First-principles data

Compound  Symmetry  System  Functional  Result  expt.
Ca3FeMoO7  Cm  -  r2SCAN+U  calculated bandgap 1.1 eV  -
Ta5W3  P4/mmm  (113) surface  r2SCAN+rVV10  electron work function 4.1 eV  -
cubic Cu$_{2}$HfIn  Fm$\bar{3}$m, No. 225  -  r2SCAN, with independent particles  imaginary part of the film's refractive index at 365 nm 1.96; thin-film refractive index (n) at λ = 365 nm 3.32  -
tetragonal AgSc$_{2}$Si$_{2}$  P4/mbm, No. 127  (100) slab  r2SCAN+rVV10  surface energy 1.7 J/m2  -
tetragonal IrNi$_{4}$  I4/m, No. 87  -  r²SCAN  magnetic moment per atom 0.8 μB/atom  -
cubic O$_{8}$Sn$_{3}$Zn$_{2}$  P4$_{3}$32, No. 212  -  HSE06  calculated bandgap 3.5 eV  -
CuPt-ordered GaAs$_{0.5}$P$_{0.5}$  -  -  HSE06  calculated bandgap 1.8 eV  GaAs0.5P0.5 (alloy, F-43m): band gap 2.05 eV
AlSiTe3  P-31m  temperature: 300  HSE06+D3  lattice thermal conductivity along the c axis at 300 K (BTE, HSE06) 1.72 W m-1 K-1  -
CaPb6Sn2  Immm  -  GGA-PBEsol  square-wire resistivity ρ (w = 8 nm, T = 300 K) 68.2 μΩ-cm  -
monoclinic ordered ZrSe$_{0.5}$S$_{2.5}$  Pm, No. 6  -  at 0 K, r2SCAN+rVV10  largest clamped electro-optic coefficient 2.26 pm/V; maximum clamped electro-optic figure of merit n³r 43.3 pm/V; constant-strain n³r normalised by the permittivity along the field for the most favourable direction 3.93 pm/V  -
monoclinic In$_{2}$Na$_{3}$Sn  P2$_{1}$/m, No. 11  -  the Boltzmann equation for a metal (on r2SCAN's electron-phonon coupling, with PBEsol's spin-orbit correction)  electronic mean free path ℓ at T = 300 K from r²SCAN, with any spin–orbit coupling correction included 7.8 nm; resistivity due to electron-phonon scattering at 300 K 45.94 μΩ-cm; r2SCAN resistivity of a square wire of width 8 nm at 300 K, including any spin-orbit correction 64.4 μΩ-cm; Drude momentum relaxation time of electrons at 300 K in r2SCAN, with any spin-orbit coupling correction included 11.5 fs; resistivity along the most resistive direction divided by that along the least resistive (r²SCAN, any spin-orbit correction included) 3.08; r2SCAN electron-phonon resistivity at 300 K in the lowest-resistivity direction, including any SOC correction 34.73 μΩ-cm  -
cubic O$_{8}$Si$_{3}$Zn$_{2}$  P4$_{3}$32, No. 212  -  G0W0 with spin-orbit coupling  calculated bandgap 7.3 eV  -